We ran GGA-PBEsol on triclinic Ge2Sn3SiC6 (space group P1) (remark: doubtful: the cell and its end members may not have kept one structure) and found that its mixing energy relative to GeSi2C3 and GeSn2C3 in the Cm structure is 81.12 meV/atom.
We ran PBEsol+D3(BJ) on BaLaS2F (space group P4/nmm) and found that its cell volume per atom is 24.5 Å³ per atom.
When a sheet of CuAlTe2 is calculated with r²SCAN, the lattice constant a is 4.100 angstrom, the b is 4.108 angstrom and the geometric thickness (center to center of the outermost atoms) is 3.377 angstrom.
We ran MS0 on a P atom occupying an As lattice site in tetragonal CuAl3As2Se2 (space group P-4m2) (1 in every 8 substituted) (remark: doubtful: it includes the strain energy of another functional's geometry) and found that its substitution energy is -0.33 eV.
We ran GGA-PBEsol on a (100)-oriented surface of monoclinic Ga2Al3O8 (space group C2/m) (9.0 Å thick film) and found that its surface formation energy is 1.05 J m-2.
When a neutral Ga-on-Cu antisite defect (site 2 of 2) in hexagonal ordered Cu3In0.5Ga0.5 (space group P-6m2) (periodic cell with 24 atoms) is calculated with GGA-PBEsol, the mean density of states in a window of roughly ±0.4 eV centred on EF is 0.300 states/eV per atom.
When trigonal Sr3ZnNb2O9 (space group P-3m1) is calculated with DFT-LDA (remark: doubtful: it includes the strain energy of another functional's geometry), the formation enthalpy is -3.11 eV atom⁻¹.
When a Te atom occupying a S lattice site (next to 1 Ca and 5 Sr) in orthorhombic ordered Sr0.75Ca0.25S (space group Cmmm) (1 in every 16 substituted) is calculated with HSE, the lattice constant a is 8.493 angstrom, the b is 11.99 angstrom, the lattice constant c is 4.244 angstrom, the mean dopant–neighbour distance over the 6 closest atoms is 3.135 angstrom and the ΔV/V (per-atom volumes) is 2.280 %.
When a neutral Al-on-Fe antisite defect in trigonal NaFeAlH6 (space group P312) (72-atom supercell, referenced to the pure elements) is calculated with DFT-LDA (remark: doubtful: it includes the strain energy of another functional's geometry), the formation energy E_f is 1.08 eV.
When a (001)-oriented surface of tetragonal ZrVGe (space group I4/mmm) (14.4 Å thick film) is calculated with HSE, the mean density of states in a window of roughly ±0.2 eV centred on EF is 0.358 states/eV per atom.
We ran r²SCAN on a (110)-oriented surface of orthorhombic MgSn2Sb2 (space group Cmc2_1) (9.1 Å thick film) and found that its electron affinity is 4.02 eV.
When a (11-20)-oriented surface of rhombohedral ordered Mg0.5Cd0.5S0.5Te0.5 (space group R3m) (8.6 Å thick film) is calculated with AM05, the electron affinity is 3.45 eV.
When a (100)-oriented surface of tetragonal SrMg2InSn (space group I4mm) (9.3 Å thick film) is calculated with r²SCAN, the surface formation energy is 0.83 J m-2.
When a neutral Nb vacancy in TiNbZn4 (space group F-43m) (24-atom cell, from the pure elements) is calculated with r2SCAN+SOC, the formation energy E_f is 1.74 eV.
We ran HSE06+D3 on a sheet of monoclinic N2S3Cl2 (space group P2_1) (N = 2 layers) and found that its electron band mass is 0.93 m0.
When a neutral native Cd interstitial in monoclinic Cs2KCdF6 (space group C2/m) (periodic cell with 30 atoms) is calculated with HSE (remark: doubtful: a missing or small moment may come from starting with too little spin, or none), the mean density of states in a window of roughly ±0.4 eV centred on EF is 0.348 states/eV per atom.
We ran GGA-PBEsol on a (010)-oriented surface of anticotunnite Cs2S (13.2 Å thick film) and found that its electron affinity is 1.15 eV.
When a Te atom occupying a Ge lattice site in thortveitite-type Sc2Ge2O7 (1 in every 6 substituted) is calculated with GGA-PBEsol, the substitution energy is 3.46 eV.
When a (100)-oriented surface of tetragonal ordered Ga0.2Al0.8As (space group I-4m2) (4.0 Å thick film) is calculated with r²SCAN, the electron affinity is 3.62 eV.
When a (001)-oriented surface of tetragonal PaCl4 (space group I4_1/amd) (7.5 Å thick film) is calculated with r²SCAN (remark: doubtful: it includes the strain energy of another functional's geometry), the surface formation energy is 0.18 J m-2.
When a (110)-oriented surface of cubic ordered Mg0.5Zn0.5Ag (space group Fm-3m) (6.8 Å thick film) is calculated with r2SCAN+SOC, the computed band-gap energy is 0.00 eV.
We ran DFT-LDA on a Sb atom occupying a S lattice site (next to 3 Ba and 3 Ca) in trigonal Ba2CaS3 (space group P-3m1) (1 in every 12 substituted) and found that its total spin moment ms of the cell is 0.998 Bohr magnetons and its largest on-site spin moment is 0.521 Bohr magnetons.
We ran SOGGA on tetragonal U2N2Te (space group I4/mmm) and found that its mean density of states in a window of roughly ±0.4 eV centred on EF is 1.600 states/eV per atom, its near-EF spin polarization is 87.27 % and its largest on-site spin moment is 1.880 Bohr magnetons.
We ran r²SCAN on a (010)-oriented surface of orthorhombic Ag2SnTe3 (space group Fdd2) (13.5 Å thick film) (remark: doubtful: it includes the strain energy of another functional's geometry) and found that its surface formation energy is 0.29 J m-2.